Simulation summary

wurtzite AlN (P63mc), As on N's site, charge +2, spin 1, about Cs symmetry, nucleus: Al with 3 N at 1.83 to 1.85 Å and 1 As at 2.37 Å, 2.37 Å from the atom with the most spin, mean of 2 alike by DD-PBE0 on HSE06 geometries -> quadrupole coupling constant C_Q(²⁷Al) 17.5 MHz, atomic spin population (Voronoi partitioning) 0.076 electrons
alpha-Al2O3 (R-3c), Mg on Al's site next to a vacancy of O, charge 0, spin 1/2, about C1 symmetry, nucleus: Al with 5 O at 1.79 to 1.98 Å, 3.72 Å from the atom with the most spin by HSE06 -> quadrupole coupling constant C_Q(²⁷Al) 5.75 MHz, quadrupole asymmetry parameter 0.24, atomic spin population (Voronoi partitioning) 0.104 electrons, N_s↑ − N_s↓ in the atom's PAW sphere 0.004 electrons, atomic p spin population ρ_p (PAW sphere) 0.010 electrons, integrated d spin density inside the atomic PAW sphere 0.007 electrons